Formula; Space group; Theory; Result
orthorhombic BaSrAl4O8; #44; DFT-r2SCAN; "mean force-constant self-term for Ba 76 N/m; mean force-constant self-term for Sr 121 N/m; mean force-constant self-term for Al 474 N/m; mean force-constant self-term for O 269 N/m"
chalcopyrite GaAlAs2; -; DFT-r2SCAN; "mean force-constant self-term for Ga 150 N/m; mean force-constant self-term for Al 162 N/m; mean force-constant self-term for As 179 N/m"
trigonal Sr3Ga3TaSi2O14; #150; DFT-r2SCAN; "mean force-constant self-term for Sr 109 N/m; mean force-constant self-term for Ga 368 N/m; mean force-constant self-term for Ta 505 N/m; mean force-constant self-term for Si 739 N/m; mean force-constant self-term for O 272 N/m"
orthorhombic CuAlTeS; #24; DFT-r2SCAN; "mean force-constant self-term for Cu 54 N/m; mean force-constant self-term for Al 161 N/m; mean force-constant self-term for Te 151 N/m; mean force-constant self-term for S 138 N/m"
CaV4O9; P4/n; r2SCAN+U; "mean force-constant self-term for Ca 117 N/m; mean force-constant self-term for V 566 N/m; mean force-constant self-term for O 252 N/m"
hexagonal Pr3WO6Cl3; #176; DFT-r2SCAN; "mean force-constant self-term for Pr 164 N/m; mean force-constant self-term for W 675 N/m; mean force-constant self-term for O 217 N/m; mean force-constant self-term for Cl 76 N/m"
monoclinic GeAsTe3; #11; r2SCAN+rVV10; "mean force-constant self-term for Ge 67 N/m; mean force-constant self-term for As 72 N/m; mean force-constant self-term for Te 71 N/m"
Mg(ClO3)2·2H2O; P21/c; r2SCAN+rVV10; "mean force-constant self-term for Mg 172 N/m; mean force-constant self-term for H 274 N/m; mean force-constant self-term for Cl 811 N/m; mean force-constant self-term for O 360 N/m"
orthorhombic PbIBr; #62; r2SCAN+rVV10; "mean force-constant self-term for Pb 42 N/m; mean force-constant self-term for I 41 N/m; mean force-constant self-term for Br 51 N/m"
triclinic BaHfSe3; #2; r2SCAN+rVV10; "mean force-constant self-term for Ba 37 N/m; mean force-constant self-term for Hf 157 N/m; mean force-constant self-term for Se 99 N/m"
trigonal CdZn3O4; #156; DFT-r2SCAN; "mean force-constant self-term for Cd 181 N/m; mean force-constant self-term for Zn 162 N/m; mean force-constant self-term for O 185 N/m"
tetragonal NdOsSi3; #107; DFT-r2SCAN; "mean force-constant self-term for Nd 116 N/m; mean force-constant self-term for Os 337 N/m; mean force-constant self-term for Si 142 N/m"
Ho2Zn(SO4)2(TeO3)2; P-1; DFT-r2SCAN; "mean force-constant self-term for Ho 212 N/m; mean force-constant self-term for Zn 152 N/m; mean force-constant self-term for Te 493 N/m; mean force-constant self-term for S 1237 N/m; mean force-constant self-term for O 305 N/m"
orthorhombic Sr2MgAs2; #36; r2SCAN+rVV10; "mean force-constant self-term for Sr 74 N/m; mean force-constant self-term for Mg 85 N/m; mean force-constant self-term for As 93 N/m"
cubic Zr2C; #227; DFT-r2SCAN; "mean force-constant self-term for Zr 218 N/m; mean force-constant self-term for C 207 N/m"
Sr2Mn2OSe2F2; I4/mmm; DFT-r2SCAN; "mean force-constant self-term for Sr 97 N/m; mean force-constant self-term for Mn 95 N/m; mean force-constant self-term for O 127 N/m; mean force-constant self-term for Se 82 N/m; mean force-constant self-term for F 74 N/m"
orthorhombic Ca2MnWN4; #31; DFT-r2SCAN; "mean force-constant self-term for Ca 142 N/m; mean force-constant self-term for Mn 131 N/m; mean force-constant self-term for W 759 N/m; mean force-constant self-term for N 244 N/m"
triclinic AgAlSi3O8; #2; DFT-r2SCAN; "mean force-constant self-term for Ag 47 N/m; mean force-constant self-term for Al 466 N/m; mean force-constant self-term for Si 772 N/m; mean force-constant self-term for O 377 N/m"
tetragonal TiCu2P; #141; DFT-r2SCAN; "mean force-constant self-term for Ti 156 N/m; mean force-constant self-term for Cu 121 N/m; mean force-constant self-term for P 182 N/m"
half-Heusler NbCoSn; -; DFT-r2SCAN; "mean force-constant self-term for Nb 211 N/m; mean force-constant self-term for Co 202 N/m; mean force-constant self-term for Sn 208 N/m"
CsCuO; Cmcm; r2SCAN+rVV10; "mean force-constant self-term for Cs 33 N/m; mean force-constant self-term for Cu 215 N/m; mean force-constant self-term for O 182 N/m"
tetragonal K4Ru2OCl10; #139; r2SCAN+rVV10; "mean force-constant self-term for K 27 N/m; mean force-constant self-term for Ru 435 N/m; mean force-constant self-term for O 412 N/m; mean force-constant self-term for Cl 83 N/m"
monoclinic LiPrO2; #14; DFT-r2SCAN; "mean force-constant self-term for Li 78 N/m; mean force-constant self-term for Pr 230 N/m; mean force-constant self-term for O 134 N/m"
trigonal NaTlF4; #152; DFT-r2SCAN; "mean force-constant self-term for Na 43 N/m; mean force-constant self-term for Tl 255 N/m; mean force-constant self-term for F 93 N/m"